According to PBEsol, rhombohedral Nb8TaZr3 (space group R3m, No. 160) (+0.5% isotropic strain within the (10-10) plane) has a mean density of states in a window of roughly ±0.4 eV centred on E_F of 1.426 states/eV per atom, a ΔE vs. the undeformed cell of 0.513 meV/atom and a mean biaxial stress (tension positive) of 0.831 GPa.
According to LDA, Sn5S7 (space group P-3m1) has a mean density of states in a window of roughly ±0.4 eV centred on E_F of 0.403 states/eV per atom.
According to BEEF-vdW, trigonal PdSnTi6 (space group P-3, No. 147) has a mean density of states in a window of roughly ±0.4 eV centred on E_F of 1.236 states/eV per atom.
At the r²SCAN+D3(BJ) level, Sb2As2Te3 (space group Pm) (at 3 GPa) (remark: doubtful: the k-mesh, or the interpolation on it, may be too coarse) shows a mean density of states in a window of roughly ±0.4 eV centred on E_F of 0.170 states/eV per atom.
According to LDA (VWN), VPt2S2Se4 (space group P-3m1) (spins ferromagnetic) has a mean density of states in a window of roughly ±0.4 eV centred on E_F of 0.448 states/eV per atom, a degree of spin polarisation around E_F of 61.59 % and a maximum spin magnetic moment on a single atom of 1.335 μ_B.
At the vdW-DF-C09 level, hexagonal Mg6SrZn4 (space group P-6m2, No. 187) shows a mean density of states in a window of roughly ±0.4 eV centred on E_F of 0.373 states/eV per atom.
At the LDA level, TiMoGe (space group Pnma) shows a mean density of states in a window of roughly ±0.4 eV centred on E_F of 0.572 states/eV per atom.
According to rev-vdW-DF2, orthorhombic Mo3Se8Ta (space group Imm2, No. 44) has a mean density of states in a window of roughly ±0.4 eV centred on E_F of 0.347 states/eV per atom.
According to vdW-DF3-opt1, monoclinic HfPt2S8Sn (space group P2/m, No. 10) has a mean density of states in a window of roughly ±0.4 eV centred on E_F of 0.183 states/eV per atom.
At the r2SCAN level, monoclinic GeNb4Pd4Si3 (space group Pm, No. 6) (ε_[010] = -3.6%, uniaxial) shows a mean density of states in a window of roughly ±0.4 eV centred on E_F of 0.518 states/eV per atom, a ΔE vs. the undeformed cell of 8.397 meV/atom and a tension-positive uniaxial stress of -4.669 GPa.
At the rev-vdW-DF2 level, monoclinic Se8TiV2Zr (space group P2/m, No. 10) (pressure: 1 GPa) shows a mean density of states in a window of roughly ±0.4 eV centred on E_F of 0.554 states/eV per atom, a degree of spin polarisation around E_F of 39.21 % and a maximum spin magnetic moment on a single atom of 1.102 μ_B.
According to TM, tetragonal AgCdMgSc3 (space group I4/mmm, No. 139) ((110)-plane biaxial strain: +2%, cell clamped out of plane) has a mean density of states in a window of roughly ±0.4 eV centred on E_F of 1.004 states/eV per atom.
At the r²SCAN+rVV10 level, W2Sn3Se10 (space group C2/m) shows a mean density of states in a window of roughly ±0.4 eV centred on E_F of 0.417 states/eV per atom.
At the PBEsol level, trigonal CdCo2La2Zn (space group P-3m1, No. 164) (cell parameters taken from La2Pd2ZnCd) shows a mean density of states in a window of roughly ±0.4 eV centred on E_F of 1.250 states/eV per atom, a degree of spin polarisation around E_F of -13.81 % and a maximum spin magnetic moment on a single atom of 0.521 μ_B.
According to r2SCAN, orthorhombic AuCaIn (space group Pnma, No. 62) (pressure: 3 GPa) has a mean density of states in a window of roughly ±0.4 eV centred on E_F of 0.405 states/eV per atom.
According to r²SCAN+rVV10, Ti4SeTe7 (space group Pm) (on the lattice of Mo4SeTe7) has a mean density of states in a window of roughly ±0.4 eV centred on E_F of 0.566 states/eV per atom.